HSE06 ΔSCF on r2SCAN+rVV10 geometries gives an O atom (in C9H17N2O3Zr; bonded to 2 O) of the adsorbed product of the step O-Zr(C5H5)(NMe2)2* + O3 → O-Zr(C5H5)(NMe2)(NMeCH2-OOOH)* (earlier: ZrCp(NMe2)3 binds at O-H and loses NMe2 as HNMe2) on α-cristobalite SiO2(101) with 4.9 single silanols per nm² (coverage 0.61 per nm²) (remark: its lab check passed, but had no case like this; the product may have lower forms; less sure, as electrons probably drifted into a level that the hole pulls down) an E_B(O 1s) (adsorbate-free surface E_vac = 0, calibrated to one experimental line) of 540.62 eV and an E_B(O 1s) − E_B(substrate O 1s) of 2.66 eV.